Simulation summary

compound & symmetry & method & result \\
\hline
La$_{3}$SnN & Pm$\bar{3}$m & r2SCAN & phonon-limited resistivity at 300 K along the most conductive direction (r2SCAN) 44.21 uOhm cm \\
CrB-type TaB & - & r2SCAN & phonon-limited resistivity at 300 K along the most conductive direction (r2SCAN) 7.88 uOhm cm; maximum-to-minimum directional resistivity ratio from the r²SCAN functional 1.5; Ziman resistivity ρ$_{e}$-ph at T = 77 K (r²SCAN) 0.90 uOhm cm; phonon-limited (1/ρ)(dρ/dT) at T = 300 K from r2SCAN 0.44 % per K; τ$_{Drude}$ (300 K, r2SCAN) 20.5 fs; ħω_p (r²SCAN) 5.14 eV \\
rock-salt ScS & Fm-3m & r2SCAN & phonon-limited resistivity at 300 K along the most conductive direction (r2SCAN) 33.05 uOhm cm; maximum-to-minimum directional resistivity ratio from the r²SCAN functional 1; Ziman resistivity ρ$_{e}$-ph at T = 77 K (r²SCAN) 5.64 uOhm cm; phonon-limited (1/ρ)(dρ/dT) at T = 300 K from r2SCAN 0.36 % per K; τ$_{Drude}$ (300 K, r2SCAN) 3.3 fs; ħω_p (r²SCAN) 6.70 eV \\
LuPd$_{2}$Au & P4$_{2}$/mmc & r2SCAN & phonon-limited resistivity at 300 K along the most conductive direction (r2SCAN) 13.97 uOhm cm \\
Th$_{3}$Al$_{2}$Si$_{3}$H & P$\bar{6}$2m & r2SCAN & phonon-limited resistivity at 300 K along the most conductive direction (r2SCAN) 35.34 uOhm cm; maximum-to-minimum directional resistivity ratio from the r²SCAN functional 1.33; Ziman resistivity ρ$_{e}$-ph at T = 77 K (r²SCAN) 6.32 uOhm cm; phonon-limited (1/ρ)(dρ/dT) at T = 300 K 0.38 % per K; τ$_{Drude}$ (300 K, r2SCAN) 11.4 fs; ħω_p (r²SCAN) 3.18 eV \\
ZrZnAl$_{2}$ & P4/mmm & r2SCAN & phonon-limited resistivity at 300 K along the most conductive direction (r2SCAN) 5.84 uOhm cm; maximum-to-minimum directional resistivity ratio from the r²SCAN functional 1.18; Ziman resistivity ρ$_{e}$-ph at T = 77 K (r²SCAN) 0.66 uOhm cm; phonon-limited (1/ρ)(dρ/dT) at T = 300 K from r2SCAN 0.39 % per K; τ$_{Drude}$ (300 K, r2SCAN) 23.7 fs; ħω_p (r²SCAN) 5.63 eV \\
CaCuGa & Imm2 & r2SCAN & phonon-limited resistivity at 300 K along the most conductive direction (r2SCAN) 16.67 uOhm cm; maximum-to-minimum directional resistivity ratio from the r²SCAN functional 2.72; Ziman resistivity ρ$_{e}$-ph at T = 77 K (r²SCAN) 4.21 uOhm cm; phonon-limited (1/ρ)(dρ/dT) at T = 300 K from r2SCAN 0.355 % per K; τ$_{Drude}$ (300 K, r2SCAN) 11.8 fs; ħω_p (r²SCAN) 4.14 eV \\
MgAg$_{3}$ & P6$_{3}$/mmc & r2SCAN & phonon-limited resistivity at 300 K along the most conductive direction (r2SCAN) 2.73 uOhm cm; maximum-to-minimum directional resistivity ratio from the r²SCAN functional 1.32; Ziman resistivity ρ$_{e}$-ph at T = 77 K (r²SCAN) 0.61 uOhm cm; phonon-limited (1/ρ)(dρ/dT) at T = 300 K from r2SCAN 0.351 % per K; τ$_{Drude}$ (300 K, r2SCAN) 23.1 fs; ħω_p (r²SCAN) 8.07 eV \\
alpha-ThSi2-type LaSi$_{2}$ & - & r2SCAN & phonon-limited resistivity at 300 K along the most conductive direction (r2SCAN) 22.04 uOhm cm; maximum-to-minimum directional resistivity ratio from the r²SCAN functional 1.08; electron-phonon resistivity at 77 K in the Ziman approximation 2.88 uOhm cm; phonon-limited (1/ρ)(dρ/dT) at T = 300 K from r2SCAN 0.38 % per K; τ$_{Drude}$ (300 K, r2SCAN) 8.8 fs; ħω_p (r²SCAN) 4.96 eV \\
Mg2Be2As3 & R-3m & r2SCAN & phonon-limited resistivity at 300 K along the most conductive direction (r2SCAN) 42.90 uOhm cm; maximum-to-minimum directional resistivity ratio from the r²SCAN functional 27.27; Ziman resistivity ρ$_{e}$-ph at T = 77 K (r²SCAN) 13.51 uOhm cm; phonon-limited (1/ρ)(dρ/dT) at T = 300 K 0.35 % per K; τ$_{Drude}$ (300 K, r2SCAN) 6.1 fs; ħω_p (r²SCAN) 3.56 eV \\
Ir$_{4}$BeAl$_{3}$ & Im$\bar{3}$m & r2SCAN & phonon-limited resistivity at 300 K along the most conductive direction (r2SCAN) 1.88 uOhm cm; maximum-to-minimum directional resistivity ratio from the r²SCAN functional 1; Ziman resistivity ρ$_{e}$-ph at T = 77 K (r²SCAN) 0.24 uOhm cm; phonon-limited (1/ρ)(dρ/dT) at T = 300 K from r2SCAN 0.402 % per K; τ$_{Drude}$ (300 K, r2SCAN) 69.0 fs; ħω_p (r²SCAN) 6.15 eV \\
TiAsTe & Immm & r2SCAN & phonon-limited resistivity at 300 K along the most conductive direction (r2SCAN) 33.36 uOhm cm \\
BaB$_{5}$C & P4mm & r2SCAN & phonon-limited resistivity at 300 K along the most conductive direction (r2SCAN) 6.72 uOhm cm; maximum-to-minimum directional resistivity ratio from the r²SCAN functional 1.08; Ziman resistivity ρ$_{e}$-ph at T = 77 K (r²SCAN) 0.39 uOhm cm; phonon-limited (1/ρ)(dρ/dT) at T = 300 K from r2SCAN 0.595 % per K; τ$_{Drude}$(300 K) 23.9 fs; ħω_p (r²SCAN) 5.45 eV \\
Ni3ZnInS2 & R-3m & r2SCAN & phonon-limited resistivity at 300 K along the most conductive direction (r2SCAN) 14.48 uOhm cm; maximum-to-minimum directional resistivity ratio from the r²SCAN functional 2.03; Ziman resistivity ρ$_{e}$-ph at T = 77 K (r²SCAN) 2.77 uOhm cm; phonon-limited (1/ρ)(dρ/dT) at T = 300 K from r2SCAN 0.372 % per K; τ$_{Drude}$(300 K) 19.6 fs; ħω_p (r²SCAN) 3.79 eV \\
KNaAu & Fmmm & r2SCAN & phonon-limited resistivity at 300 K along the most conductive direction (r2SCAN) 7.82 uOhm cm; maximum-to-minimum directional resistivity ratio from the r²SCAN functional 3.25; Ziman resistivity ρ$_{e}$-ph at T = 77 K (r²SCAN) 3.13 uOhm cm; phonon-limited (1/ρ)(dρ/dT) at T = 300 K from r2SCAN 0.339 % per K; τ$_{Drude}$ (300 K, r2SCAN) 17.5 fs; ħω_p (r²SCAN) 4.53 eV \\
ZrNiPt$_{2}$ & I4/mmm & r2SCAN & phonon-limited resistivity at 300 K along the most conductive direction (r2SCAN) 14.75 uOhm cm; maximum-to-minimum directional resistivity ratio from the r²SCAN functional 1.04; Ziman resistivity ρ$_{e}$-ph at T = 77 K (r²SCAN) 2.67 uOhm cm; phonon-limited (1/ρ)(dρ/dT) at T = 300 K from r2SCAN 0.35 % per K; τ$_{Drude}$(300 K) 18.8 fs; ħω_p (r²SCAN) 4.15 eV \\